formula	case	method	remark	result
gas-phase reaction SbMe2(NCO) → SbMe2 + NCO	-	PBE0-D3(BJ)	-	Sb-N distance to the leaving ligand in the reactant 2.046 Å; total Wiberg-Mayer bond order to the leaving ligand 0.71; relaxed force constant of the bond that breaks 232 N/m; Bader charge on the leaving ligand in the reactant -0.67 e; electronic dissociation energy to unrelaxed fragments 352 kJ/mol
gas-phase reaction SbCl2(NCO) → SbCl2 + NCO	-	PBE0-D3(BJ)	-	Sb-N distance to the leaving ligand in the reactant 2.011 Å; total Wiberg-Mayer bond order to the leaving ligand 0.76; relaxed force constant of the bond that breaks 258 N/m; Bader charge on the leaving ligand in the reactant -0.60 e; electronic dissociation energy to unrelaxed fragments 334 kJ/mol
gas-phase reaction SbMe2(NEt2) → SbMe2 + NEt2	-	PBE0-D3(BJ)	-	Sb-N distance to the leaving ligand in the reactant 2.028 Å; total Wiberg-Mayer bond order to the leaving ligand 0.86; relaxed force constant of the bond that breaks 244 N/m; Bader charge on the leaving ligand in the reactant -0.54 e; electronic dissociation energy to unrelaxed fragments 232 kJ/mol
the gas-phase reaction SbCl3(py) → SbCl3 + pyridine	py: pyridine	PBE0-D3(BJ)	-	Sb-N distance to the leaving ligand in the reactant 2.638 Å; total Wiberg-Mayer bond order to the leaving ligand 0.20; relaxed force constant of the bond that breaks 27 N/m; Bader charge on the leaving ligand in the reactant 0.08 e; electronic dissociation energy to unrelaxed fragments 62 kJ/mol
gas-phase reaction SbCl3(NCMe) → SbCl3 + MeCN	NCMe: acetonitrile	PBE0-D3(BJ)	a ligand is only loosely held	Sb-N distance to the leaving ligand in the reactant 2.984 Å; total Wiberg-Mayer bond order to the leaving ligand 0.06; Bader charge on the leaving ligand in the reactant 0.01 e; electronic dissociation energy to unrelaxed fragments 37 kJ/mol